Simulation summary

At the DFT (r2SCAN) level, Rh on Sr's site in cubic SrTiO3 (Pm-3m) shows a Bader charge of the Rh atom (defect charge +3) of 1.67 e, a Bader charge of the Rh atom (defect charge +2) of 1.56 e, a Bader charge of the Rh atom (defect charge +1) of 1.29 e, a Bader charge of the Rh atom (defect charge 0) of 1.02 e and a Bader charge of the Rh atom (defect charge -1) of 0.55 e.